Compound  Case  Functional  Remark  Result
substitutional H on an O site in a-In2O3 (150-atom supercells)  mean over sites  r2SCAN meta-GGA  a learned potential made the glass; not checked against measurements; leaves out levels buried in the valence band, so may be too shallow; some of its traps are shallow in r2SCAN, and may ionise in a larger cell  ε_def − E_CBM (occupied Kohn-Sham level), q = -1 0.10 eV
aqueous oxidation of the Ge-H bond of Ge(GeH3)3-H (a cluster model of germanium) by H2O2 with F⁻  3 further explicit waters, etchant at 1 mol/L, its parts already together, one-step oxidation  PBE0-D3(BJ)/SMD//B3LYP-D4  this method missed its lab check; B3LYP-D4 and ωB97M-V disagree, so the saddle may be misplaced; ωB97M-V's barriers for Ge and SiGe are far above those from measured etch rates  free energy of activation ΔG_act (25 °C, max. rise from reactants or any prior minimum) 124.7 kJ/mol; log10 of the per-bond transition state theory rate in s⁻¹ at 25 °C with 1 M preformed etchant complex -9.1